Calculated properties

PET-OMAD-S (machine-learned potential) run on ordered Ga0.5Al0.5Sb0.75As0.25 (space group R3m, no. 160) finished: ΔHf = -0.15 eV/atom
PET-OMAD-S (machine-learned potential) run on WMo3N4 (space group P-6m2) finished: cell volume per atom = 9.9 A^3/atom
SevenNet-0 (machine-learned potential) run on Ba2O6PbTi (space group P4/mmm, no. 123), at 10 GPa finished: cell volume per atom = 13.8 A^3/atom
vdW-DF-cx run on tetragonal hafnia, at 9 GPa (remark: doubtful: it includes the strain energy of another functional's geometry) finished: enthalpy difference with respect to the cubic fluorite structure = -13.07 meV atom⁻¹